Calculated properties

Crystal  Symmetry  Method  Result
CuNTi2Zr  #123  mBEEF  V/N 14.5 Å3/atom
NaBaSrO6I  R3  GGA-PBEsol  C33 94.49 GPa; C44 18.68 GPa; Hill-averaged Poisson ratio 0.297; longitudinal sound velocity vl (polycrystalline) 4.232 km/s; aggregate shear-wave velocity VS 2.274 km/s; ΘD (elastic) 289.9 K